formula & space group & method & remark & BaTe–BaSe mixing energy (Pm-3m endmembers as reference) [meV per atom] \\
\hline
ordered BaTe0.5Se0.5 & No. 123 & LDA & doubtful: it includes the strain energy of another functional's geometry & 22.49 \\
ordered BaTe0.75Se0.25 & No. 229 & LDA & doubtful: it includes the strain energy of another functional's geometry & 14.90 \\
Ba4TeSe3 & Im-3m & PBEsol0 & doubtful: it includes the strain energy of another functional's geometry & 29.48 \\